Computed values

When a random alloy of Ba0.1Sr0.9MoO4 (space group I41/a) is calculated with HSE, the computed SOC-corrected band gap is 5.27 eV and the computed E_g bowing factor is 0.09 eV.

When a random alloy of Cu0.25Ag0.75InTe2 (space group I-42d) is calculated with HSE, the computed SOC-corrected band gap is 0.80 eV and the computed E_g bowing factor is 0.07 eV.